DFT results

With r2SCAN, we obtain for a Ga atom (bonded to 4 O; 3.76 Å from the defect) at an O vacancy holding one H (charge +1; as H on metal; the missing O was bonded to 2 Ga and 1 Zn; nearest metals Ga at 1.7 Å, Zn at 1.8 Å, Ga at 2.1 Å, Zn at 3.6 Å and In at 3.6 Å) in a-InGaZnO4 (cooling rate 3 K/ps) (remark: not checked against measurements; a learned potential made the glass; includes a lasting rearrangement of the glass; without the cell's charged background, about 0.2 eV higher per unit of positive charge; with the core hole its sign may differ) an initial-state Ga 1s binding energy relative to the average for gallium in the defect-free film of -0.18 eV and an initial-state gallium 1s core-electron binding energy minus that of the same atom without the defect of -0.08 eV.
Calculations on gaseous allyl (name: allyl radical) with ωB97M-V without VV10//ωB97X-D3(BJ) (remark: not checked against measurements) yield an average static electronic dipole polarizability of 6.31 Å^3.
With r2SCAN+rVV10 on r2SCAN geometries, we obtain for an extra Cu atom in amorphous Hf2Si2O5N2 (mean over cells' lowest sites) (remark: not checked against measurements; a learned potential made the glass) a (2+/+) defect level above the top of the valence band of 0.56 eV and a (+/−) defect level above the top of the valence band of 2.37 eV.
Calculations on the gas-phase dissociative electron attachment e⁻ + Sr(C5Me5)2 → Sr(C5Me5) + C5Me5⁻ with ωB97M-V//ωB97X-D3(BJ) (remark: not checked against measurements) yield a thermochemical reaction threshold ΔE(0 K) of 2.20 eV.
Calculations on a C atom (in C6H15HfN2; bonded to 3 H and N; one of 2 alike) of the adsorbed product of the step O-Hf(NEtMe)3* → O-Hf(NEtMe)(NMeCHMe)* + HNEtMe (earlier: Hf(NEtMe)4 binds at O-H and loses NEtMe as HNEtMe) on OH-terminated α-cristobalite SiO2(101) bearing 4.9 single Si–OH groups per square nanometer (coverage 0.61 × 10¹⁴ cm⁻²) with r2SCAN+rVV10 (remark: the product may have lower forms) yield a shortest C–H bond of 1.09 Å, a distance from C to its farthest bonded H neighbor of 1.10 Å, a length of the C–N bond of 1.43 Å and a height z (z = 0 at the top heavy atom of the adsorbate-free surface) of 3.9 Å.
With r2SCAN+rVV10, we obtain for the (21-30)-oriented 180° domain wall in BN with the wurtzite structure (kinked IDB*, kink spacing 2½ cells, migrating by kink motion, -4% biaxial strain perpendicular to the polar axis) (remark: not checked against measurements) a DW energy of 1108.7 mJ/m², an E_a for one-step motion of the whole domain wall, per unit area of 692.7 mJ/m² and a ΔP (across the wall) of 456.2 μC/cm².
Calculations on RuCp2 adsorbed on hydroxylated monoclinic ZrO2(-111), with 4.5 bridging OH per nm² (undissociated, 0.75 molecules/nm²) with HSE06-D3//r2SCAN+rVV10 (remark: not checked against measurements) yield an adsorption energy E_ads (negative = exothermic) of -1.05 eV.
Calculations on the P_Hf defect in m-HfO2 (charge -1, atom: O with 1 P at 1.65 Å and 2 Hf at 2.12 to 2.24 Å, 1.6 Å from the defect) with PBEsol ΔSCF on r2SCAN geometries (remark: such values missed their lab check) yield an O 1s XPS chemical shift vs. the equivalent site in the defect-free crystal of 0.84 eV and an O 1s XPS chemical shift vs. the mean of all oxygen sites in the defect-free crystal of 0.60 eV.
With PBEsol, we obtain for the hcp Ru(0001) / 7 atomic planes of hcp Ti(0001) / hcp Ru(0001) junction (written from the bottom layer up, lattice-matched with 16:13:16 surface cells, strains up to 1.5%, close-packed rows misoriented by 14° at the lower interface and 14° at the upper) (remark: the same calculation in r2SCAN missed its lab check; an idealized interface) a W_ad of the Ti/upper Ru interface of 5.31 J/m^2.
Calculations on TaN in P-6m2, No. 187 (WC-type phase, hydrostatically compressed to 8 GPa, then stretched along [0001], other stresses kept at their preload values, stress and strain measured from the preloaded state) with r2SCAN (remark: past the first instability in r2SCAN) yield an ε_trans (⊥ load, ⊥ [2-1-10]) at ε_axial = +32.5% of -2.5 %, an ε_trans (⊥ load, ⊥ [2-1-10]) at ε_axial = +35% of -2.6 % and an ε_trans (⊥ load, ⊥ [2-1-10]) at ε_axial = +37.5% of -2.9 %.
With scalar-relativistic PBE0, we obtain for an isolated neutral Rh–Re atom pair (collision treated classically, repulsive wall only, lowest state found, as a function of relative translational energy) (remark: not checked against measurements) a σ_m at 100 eV of 4.79 Å², a σ_m at 300 eV of 3.28 Å², a σ_m at 1000 eV of 1.97 Å² and a σ_m at 3000 eV of 1.12 Å².
With CCSD(T)//ωB97X-D3(BJ), we obtain for the removal of one oxygen atom from an isolated RhO(OH)2 molecule to leave Rh(OH)2 (remark: not checked against measurements; some of this molecule's thresholds have a large triples correction) a BDE at 0 K of 4.07 eV.
With PW6B95-D3(BJ)//ωB97X-D3(BJ), we obtain for the gas-phase reaction Ru(C2H5)Cp(CO) + HOSiH2OSiH2OH → RuH(OSiH2OSiH2OH)(C2H5)Cp(CO) (second reactant: a molecular model of a pair of neighbouring silanols; surface modeled: silica) (remark: not checked against measurements; a species has a lower, rearranged form) an enthalpy of reaction at 298 K of 25.7 kJ mol⁻¹.
Calculations on the complex formation equilibrium [In(H2O)6]³⁺ + C6H15NO3 ⇄ [In(C6H15NO3)(H2O)3]³⁺ + 3 H2O in aqueous medium (ligand, in any protonation state: triethanolamine) with LC-ωPBE-D3(BJ)/SMD//B3LYP-D4 with no outer waters (remark: the same calculation in ωB97M-V/SMD missed its lab check; the method's mean absolute error on like measurements is 8.8 log units) yield a base-10 logarithm of the binding constant K at 25 °C of 14.9.
With harmonic transition-state theory on optB88-vdW//rev-vdW-DF2, we obtain for the reaction MoCl4* + Al* → MoCl3* + AlCl* on the Mo(321) surface (remark: the same calculation in rev-vdW-DF2 missed its lab check on barriers; the barrier may be too low, as DFT didn't follow the whole path; a reactant or product has no intact minimum) a common logarithm of the rate constant of the forward reaction in s⁻¹ per site, at 200 °C and unit coverages of 5.5, a common logarithm of the rate constant of the forward reaction in s⁻¹ per site, at 300 °C and unit coverages of 6.8 and a common logarithm of the rate constant of the forward reaction in s⁻¹ per site, at 400 °C and unit coverages of 7.7.
With HSE06-D3(BJ)//r2SCAN+rVV10, we obtain for the reaction 2 N (adatoms) → N2(g) (desorption of a group V dimer) at two adatoms in neighbouring hollows (bare N and bare N) on clean GaN(0001) with N adatoms, strained by +3.0% in its plane (not counting the cost of moving one adatom there from the 2×2 pattern, 1.11 nm² cell) (remark: not checked against measurements; a spin crossing wasn't calculated; the surface rearranged as it relaxed) an activation energy E_a of 3.24 eV.